We ran HSE06+D3(BJ) on TaMo3Se6Te2 (No. 156) and found that its magnetic moment is 0.1 μ_B/atom. When InGeP (Cm) is calculated with HSE06 (remark: doubtful: it includes the strain energy of another functional's geometry), the formation energy from the elements is 0.2 eV/atom. We ran BEEF-vdW on L12 trinickel aluminide and found that its cell volume per atom is 11 A^3/atom. When SrPtP6 (No. 12) is calculated with GGA-PBEsol, the bulk modulus B0 is 50 GPa. When SrSnP2O8 (C2/m) is calculated with HSE06, the formation energy from the elements is -2.5 eV/atom. We ran LDA on SnGeSeTe (No. 160) (+3% uniaxial strain along [0001], other dimensions held) and found that its energy relative to the unstrained structure is 3.762 meV/atom and its stress along the uniaxial loading direction (positive for tension) is 1.473 GPa. When Cs4CuHgAs2 (No. 12) is calculated with TM, the near-Fermi-level density of states (DOS, window half-width ≈ 0.2 eV) is 0.572 states/eV per atom. We ran TASK on silicon ditelluride (No. 140) and found that its harmonic average of the effective mass of holes over crystal directions is 1.229 m_0. When Sc4SnSe3 (Cmmm) (on the lattice of Sc4GeSe3) is calculated with PET-OMat-S (machine-learned potential), the Voigt–Reuss–Hill shear modulus is 42.42 GPa, the E_VRH is 110.1 GPa, the Voigt-Reuss-Hill Poisson ratio ν_VRH is 0.298, the speed of sound (longitudinal, polycrystalline) is 5.255 km/s, the S-wave velocity of the polycrystalline material is 2.817 km/s and the ΘD (elastic) is 340.6 K. We ran HSE06 on Sr3Ge2O7 (No. 139) (+3% uniaxial strain along [110]) and found that its calculated E_gap is 3.1 eV. We ran r²SCAN on TaPt5 (No. 12) and found that its near-Fermi-level density of states (DOS, window half-width ≈ 0.2 eV) is 0.617 states/eV per atom, its Voigt–Reuss–Hill shear modulus is 97.94 GPa, its E_VRH is 262.4 GPa, its Voigt-Reuss-Hill Poisson ratio ν_VRH is 0.340, its speed of sound (longitudinal, polycrystalline) is 4.424 km/s and its S-wave velocity of the polycrystalline material is 2.179 km/s. We ran GGA-PBEsol on CoPd4Zn (No. 123) (at 6 GPa) and found that its cell volume per atom is 13 A^3/atom.